Simulation summary

Formula, Space group, Case, Method, Conduction band minimum below the vacuum level [eV]
dreyerite (bismuth orthovanadate), -, "(110) slab, film thickness 7.8 Å", PBE, 5.3
CdHgTe2, Pmc21, "(110) surface, 4.0 Å film", HSE06, 3.7